Formula  Case  Method  Remark  Result
a-SiO2 on a-InGaZnO4  Zn atom (bonded to 5 O at 1.96 to 2.18 Å; 3.8 Å into the amorphous InGaZnO4 from the interface) in a stack  r2SCAN ΔSCF on HSE06 geometries  atoms' shifts narrowly missed their lab check; one small model of the interface  ΔBE(Zn 2p) vs. the amorphous InGaZnO4 interior mean -0.23 eV
N2H4* dissociation into NH2NH* + H* on the Rh(111) surface at an acac coverage of 1.3 nm⁻²  1.57 nm² cell, acac: acetylacetonate  RPBE//rev-vdW-DF2  -  activation energy (E_a) relative to the adsorbed reactant state 0.99 eV; reverse barrier height, E_b,rev, from products at infinite separation on the surface 1.13 eV
a-InGaZnO4 cooled at a rate of 270 × 10¹² K/s  Zn atom (neighbours O at 1.93, 2.10 and 2.13 Å; H at 1.62 Å; nearest metal Zn at 2.87 Å; 1.62 Å from the defect) at an O vacancy holding two H (charge +2; as one H on metal and a hydroxyl; the missing O was bonded to 3 Zn; nearest metals Zn at 1.8 Å, Zn at 2.2 Å, Zn at 2.5 Å, Zn at 3.2 Å and In at 3.7 Å)  r2SCAN meta-GGA  such values missed their lab check; a learned potential made the glass; the sign means little, as η is near 1  zinc-67 quadrupolar coupling C_Q -27.9 MHz; quadrupolar asymmetry parameter η_Q 0.93
an isolated pair of neutral B and Ba atoms  lowest electronic state found, relative to the separate atoms  scalar-relativistic PBE0  not checked against measurements  pair interaction energy at an interatomic distance of 0.45 Å 816.7 eV; pair interaction energy at an interatomic distance of 0.5 Å 613.6 eV; pair interaction energy at an interatomic distance of 0.6 Å 357.2 eV; pair interaction energy at an interatomic distance of 0.7 Å 219.1 eV; pair interaction energy at an interatomic distance of 0.8 Å 141.7 eV; pair interaction energy at an interatomic distance of 0.9 Å 94.43 eV
bixbyite In2O3 exposing an adsorbate-free (111) plane  Si atom (in C3H9Si; bonded to 3 C, and to O of the surface) of the adsorbed product of the step SiMe3(NMe2) → SiMe3* + NMe2*, adsorbed at an areal density of 0.56/nm²  HSE06 ΔSCF on r2SCAN+rVV10 geometries  not checked against measurements; the product may have lower forms  Si 2p3/2 core-level shift relative to Si bonded to N and 3 C in gas-phase SiMe3(NMe2) 0.03 eV
wurtzite ZnO  stress-free  DFT (PBEsol)  not checked against measurements  electromechanical coupling coefficient k_t² 6.9 %
F on O's site in amorphous In-Ga-Zn oxide (In:Ga:Zn = 3:1:2)  at an O site originally bonded to Zn at 1.96 Å, Zn at 2.05 Å, In at 2.11 Å, In at 2.31 Å  r2SCAN meta-GGA  a learned potential made the glass; not checked against measurements; one site in one model  V_O filling energy per ½F2 (charge 0 vacant, +1 occupied, ε_F at the CBM, negative if energy is released) -5.26 eV; V_O filling energy per ½F2 (charge +2 vacant, +1 occupied, ε_F at the CBM, negative if energy is released) -4.25 eV
aqueous conversion of [Ga(HO2)3(H2O)2] (trigonal bipyramidal, singlet, ligand bound by 3 O, protonated at O ×3) to [Ga(HO2)3(H2O)3] (octahedral, singlet, ligand bound by 3 O, protonated at O ×3)  balanced by liquid water; ligand, in any protonation state: peroxide  PBE0-D3(BJ)/SMD//B3LYP-D4 with no outer waters  not checked against measurements  standard free energy change ΔG° at 25 °C 18.8 kJ/mol